We ran HSE06 on HfMnAu6 (space group C2/m) (+2.4% uniaxial strain along [010]) and found that its theoretical energy band gap is 0.00 eV.